With vdW-DF, we obtain for BaCaPdAg (C2) a density of states within about 0.4 eV of the Fermi level of 0.490 states/eV per atom.
Calculations on neutral Ni on the Bi site (NiBi) in LaNiBi (F-43m) (24-atom supercell, elemental reference states) with PET-OMat-S (machine-learned potential) yield a formation energy of 2.85 eV.
With PBEsol, we obtain for InGaAl3Sb5 (R3m) a volume of 30.1 Å³/atom.
With rev-vdW-DF2, we obtain for the Ba6PtS5 (010) surface (C2/m) (20.1 Å thick layer) an electron affinity of 2.40 eV.
With optB88-vdW, we obtain for Si substituting for As (site 3 of 3) in ScAs3S6 (P21/m) (1 in 12) a calculated widest gap near the Fermi level of 0.524 eV and a calculated gap between filled and empty levels of 0.030 eV.
Calculations on a neutral vacant Tl site (VTl) in TlTaF6 (R-3) (simulation box of 32 atoms) with AM05 yield a calculated widest gap near the Fermi level of 4.280 eV and a calculated gap between filled and empty levels of 0.000 eV.
Calculations on MgAgSn (I4/mmm) with r2SCAN (remark: doubtful) yield a density of states within about 0.2 eV of the Fermi level of 0.366 states/eV per atom.
With HSE06, we obtain for Mg2NbSb3 (Cmcm) a calculated band gap of 0.00 eV.
Calculations on ZrFeCoGa (F-43m) with BEEF-vdW yield a density of states within about 0.4 eV of the Fermi level of 0.513 states/eV per atom.
With PBEsol, we obtain for ScRhCuAl (F-43m) a bulk modulus of 145 GPa.
With HSE06, we obtain for PdNi3 (C2/m) a calculated band gap of 0.00 eV.
With r2SCAN0, we obtain for Al6N2P3As (Cm) a calculated band gap of 2.09 eV.